Calculated properties

Task: estimate the PBEsol result for Ti2VCN2 (C2/m) (C2/m order).
Answer: V/N 9.2 Å³/atom

Task: estimate the HSE06 result for sodium silver bismuth sulfide (Na2AgBi3S6) (C2/m) (-0.5% biaxial strain in the (001) plane) (remark: doubtful: the step to a band edge, which was taken from another method's bands, may not hold here).
Answer: computed smallest direct gap 2.033 eV

Q: What does PBEsol give for TlInNP (R3m) (at 6 GPa)?
A: The relative volume variation is -6.304 %.

Q: What does GFN1-xTB (tight binding) give for tungsten molybdenum sulfide (WMo3S8) (P-6m2) (-2.4% biaxial strain in the (0001) plane, other dimensions held) (remark: doubtful: it relaxed to a cell whose proportions differ from the given one's by over 8%)?
A: The frequency of the lowest Γ-point optical mode (negative values denote imaginary frequencies) is 16.73 cm⁻¹.